Compound & Symmetry & System & Theory & Remark & Result \\
\hline
free-standing brookite TiO2(210) slab with 6 cation layers & - & orientation given in the axes of a 9.2 × 5.4 × 5.1 Å cell, both faces clean & one-shot HSE06 on r²SCAN+rVV10 orbitals and geometries & this method missed its lab check; the k-mesh can miss a band edge & mean bulk-based ionization potential (IP) of the top and bottom surfaces 8.22 eV \\
w-AlN & - & O–vacancy complex (O_N–V_Al), charge +1, spin 3/2, about Cs symmetry, nucleus: Al with 4 N at 1.87 to 1.88 Å, 1.88 Å from the atom with the most spin, mean of 2 alike, the lower in isotropic coupling's size of 2 such & r²SCAN on HSE06 geometries & a state with opposed spins is lower; the ground state is unsure & ²⁷Al CQ -2.93 MHz; integrated spin magnetization in the atom's Voronoi volume -0.001 electrons \\
CH3O* → CH3* + O* on the Si-terminated TaSi2(10-12) surface & - & - & harmonic transition-state theory on optB88-vdW//rev-vdW-DF2 & the same calculation in rev-vdW-DF2 missed its lab check on barriers; a structure isn't fully relaxed; the surface itself rearranges & log10(kf/s⁻¹) at 200 °C 2.1; log10(kf/s⁻¹) at 300 °C 4.1; log10(kf/s⁻¹) at 400 °C 5.6 \\
C & Fd-3m & in biaxial tension in (110), equal strains in the plane, free along its normal & r²SCAN & on a k-mesh that may miss the band edges & theoretical bandgap under a biaxial strain of 10% 2.96 eV; theoretical bandgap under a biaxial strain of 12% 2.27 eV; theoretical bandgap under a biaxial strain of 14% 1.53 eV; theoretical bandgap under a biaxial strain of 16% 0.68 eV; theoretical bandgap under a biaxial strain of 18% 0.04 eV; theoretical bandgap under a biaxial strain of 20% 0.00 eV \\
isolated O⁰–As⁰ atom pair & - & pair potential normalized to the Coulomb repulsion of the bare nuclei, lowest electronic state obtained & scalar-relativistic r²SCAN & not checked against measurements & Coulomb screening factor for atoms 0.45 Å apart 0.0867; Coulomb screening factor for atoms 0.5 Å apart 0.0704; Coulomb screening factor for atoms 0.6 Å apart 0.0480; Coulomb screening factor for atoms 0.7 Å apart 0.0336; Coulomb screening factor for atoms 0.8 Å apart 0.0231; Coulomb screening factor for atoms 0.9 Å apart 0.0148 \\
electron-induced heterolytic cleavage of an isolated Ge2H6 molecule into GeH3⁺ and GeH3⁻ ions & - & - & r²SCAN-D4//ωB97X-D3(BJ) & not checked against measurements & Eth (thermochemical, 0 K) 9.41 eV \\
the gas-phase dissociative ionization e⁻ + HfCl4(NCMe) → HfCl4⁺ + MeCN + 2 e⁻ & - & NCMe: acetonitrile & r²SCAN-D4//ωB97X-D3(BJ) & not checked against measurements & Eth (thermochemical, 0 K) 11.93 eV \\
an isolated pair of neutral I and W atoms & - & lowest electronic state found, classical scattering by the repulsive part of the potential, by centre-of-mass energy & scalar-relativistic LDA & not checked against measurements & cross section for momentum transfer at an energy of 100 eV 5.77 Å²; cross section for momentum transfer at an energy of 300 eV 3.73 Å²; cross section for momentum transfer at an energy of 1000 eV 2.13 Å²; cross section for momentum transfer at an energy of 3000 eV 1.20 Å² \\
electron-impact cracking of TiClBr2 gas to TiClBr⁺ + Br + 2e⁻ & - & - & PBE0-D3(BJ)//ωB97X-D3(BJ) & not checked against measurements & Eth (thermochemical, 0 K) 11.80 eV \\
wurtzite GaN with 25% Sc on the cation sublattice & - & (0001) film, -1% biaxial strain, Ga36Sc12N48 SQS cell, homogeneous polarization switching via the h-BN-like structure & GGA-PBEsol & - & spontaneous polarisation along c, taken as half the switched charge 126.2 μC cm⁻² \\
C49 TiSi2 & Cmcm & (101) top surface, current in that plane and perpendicular to [10-1], single crystal with fully diffuse surfaces & r²SCAN + a Boltzmann size-effect model & not checked against measurements; its bulk resistivity comes from a calculation that missed its lab check & thin-film resistivity at 295 K and 5 nm thickness 85.5 micro-ohm cm; thin-film resistivity at 295 K and 10 nm thickness 62.2 micro-ohm cm; thin-film resistivity at 295 K and 20 nm thickness 49.4 micro-ohm cm \\
dissociation of adsorbed BH into adsorbed B and H on Mo(110) with 8.9 preadsorbed Cl atoms per nm² & - & slab area 1.12 × 10⁻¹⁴ cm² per cell & rev-vdW-DF2 & this method missed its lab check on clean surfaces' barriers; the surface itself rearranges; the layer rearranges into a higher form than its reference, and a lower one may exist; an adsorbed atom has sunk below the surface; the barrier may be too high, as the path starts above the reactants' lowest state & reverse activation barrier from the separately adsorbed products 0.63 eV \\
gas-phase dissociation Mo(MeCp)(CO)(NO) → Mo(CO)(NO) + MeCp & - & - & ωB97M-V//ωB97X-D3(BJ) & not checked against measurements; the double hybrid and the other functionals disagree; a ground state's spin is unsure & bond cleavage energy at 0 K 4.56 eV \\
Ni5Al3 & Cmmm, orthorhombic & vacancy on the Al sublattice, Al(4j), setting with a < b & r²SCAN + dilute-defect thermodynamics & not checked against measurements & effective E_f of the defect in stoichiometric material at low T 1.95 eV \\
gaseous Ta(NtBu)H⁺ & - & doublet, cation of: (tert-butylimido)hydridotantalum & ωB97X-D3(BJ) & - & R_Ta–N 1.703 Å; distance from central Ta to ligand H 1.743 Å; hydrogen–tantalum–nitrogen angle 95 degrees \\
wurtzite GaN with 33.3% Gd on the cation sublattice & - & (0001)-oriented film at -3% biaxial strain, single Ga32Gd16N48 special quasirandom structure, monodomain & GGA-PBEsol & not checked against measurements & C11 215 GPa; C12 119 GPa; C13 117 GPa; C33 257 GPa; C44 35 GPa \\
Na & P63/mmc & r2SCAN structure & LAK + Boltzmann transport with a constant mean free path & not checked against measurements & three-axis-averaged transverse orbital Δρ/ρ(0) at Bℓ = 100 T nm (ℓ the mean free path) 0.00 %; three-axis-averaged transverse orbital Δρ/ρ(0) at Bℓ = 1000 T nm (ℓ the mean free path) 0.002 %; orbital LMR at B × MFP = 100 T nm (mean of three axes) 0.00 %; orbital LMR at B × MFP = 1000 T nm (mean of three axes) 0.001 % \\
Ce-doped monoclinic Hf0.5Zr0.5O2 (P21/c) with 6.25% of cation sites substituted & - & εxx = εyy = +1% referred to the polar phase's (111) plane, this phase's own lowest-energy orientation, one SQS realization, Hf15Zr15Ce2O64 & DFT-LDA & not checked against measurements & smallest pseudocubic lattice constant 4.916 Å; intermediate axis length of the pseudocubic unit cell 5.047 Å; pseudocubic long-axis length 5.279 Å \\
alpha-quartz SiO2 & P3221 & C on O's site next to interstitial H, net spin 0 μB at charge +1 and 1 μB at charge 0 & HISS & such values missed their lab check & relaxation energy in charge state +1, from the equilibrium geometry of charge state 0 1.16 eV; Huang–Rhys factor S for relaxation in charge state +1 from the geometry of charge state 0 21; 1D effective phonon energy ħΩ, charge +1, +1/0 CCD 46 meV; relaxation energy in charge state 0, from the equilibrium geometry of charge state +1 1.22 eV; Huang–Rhys factor S for relaxation in charge state 0 from the geometry of charge state +1 20; 1D effective phonon energy ħΩ, charge 0, +1/0 CCD 50 meV \\
coincidence interface of Ru(0001) with β-Si3N4(0001) & - & coincidence-site match of 25:3 surface cells, θ = 30°, Si3N4 strain 2.6%, 2.6% & r²SCAN & an idealized interface & lowest formation energy of an interfacial Ru vacancy (against bulk Ru) 1.03 eV; lowest formation energy of an interfacial Ru interstitial (against bulk Ru) 1.79 eV \\
surface reaction TiF3* → TiF2* + F* on the Al-terminated γ-TiAl(110) surface & - & - & harmonic transition-state theory on optB88-vdW//rev-vdW-DF2 & the same calculation in rev-vdW-DF2 missed its lab check on barriers & log10(kf/s⁻¹) at 200 °C 5.6; log10(kf/s⁻¹) at 300 °C 6.9; log10(kf/s⁻¹) at 400 °C 7.8; log10 of the reverse rate constant in s⁻¹ at 300 °C, per site at unit coverages 10.6 \\
CCH2CHC* → CCHCHC* + H* on Rh(211) & - & - & harmonic transition-state theory on rev-vdW-DF2 & this method missed its lab check on barriers & log10(kf/s⁻¹) at 200 °C 8.0; log10(kf/s⁻¹) at 300 °C 8.9; log10(kf/s⁻¹) at 400 °C 9.6; log10 of the reverse rate constant in s⁻¹ at 300 °C, per site at unit coverages 4.8 \\
zinc-blende GaAs & - & As-on-Ga antisite defect, charge-state-specific ground-state geometry & DD-r²SCAN & - & triply degenerate eigenvalue of the elastic dipole tensor (q = 0, > 0 for dilatation of the crystal) 5.2 eV \\
a-In–Ga–Zn–O with cation ratio In:Ga:Zn = 5:1:3 & - & Zn atom (neighbours O at 1.91, 1.96 and 1.96 Å; nearest metal Ga at 2.84 Å; 1.73 Å from the defect) at an O vacancy (charge +1; the missing O was bonded to 1 In, 1 Ga and 1 Zn; nearest metals Ga at 1.6 Å, Zn at 1.7 Å, In at 2.3 Å, Zn at 3.4 Å and In at 3.5 Å) & HSE06 on r²SCAN geometries & a learned potential made the glass; it may ionize in a larger cell; this form is never the stable one in HSE06 & spin-up minus spin-down s-electron count in the atomic PAW sphere 0.030 electrons; l = 1 projected spin population in the atom's PAW augmentation sphere 0.042 electrons; d spin density integrated over the atom's PAW sphere 0.014 electrons \\